Simulation summary

PBEsol gives wurtzite GaN alloyed with Mg and Sn at 12.5% and 12.5% of the cation sites, respectively (stress-free, Ga36Mg6Sn6N48 SQS supercell, one configuration) (remark: not checked against measurements) a static permittivity perpendicular to c (at fixed strain) of 10.86 and a static permittivity along c (at fixed strain) of 12.29. rev-vdW-DF2//r²SCAN+rVV10 gives the etch step (*NH)2(*O)SiF + HF(g) → (*NH)(*O)SiF2 + *NH2 (HF breaking the Si-N back bond) on amorphous Si2N2O with 1.7 NH2, 3.4 OH and 3.4 NH per nm² (at the Si that starts bonded to F at 1.59, O at 1.64, N at 1.69 and N at 1.71 Å, whose 1.71 Å bond breaks, 1.18 nm² cell) (remark: not checked against measurements; one patch of a glass that a learned potential made; one site of one small amorphous model; the surface is metastable, as it has a lower form) an adsorption energy before reaction (negative if bound) of -0.93 eV.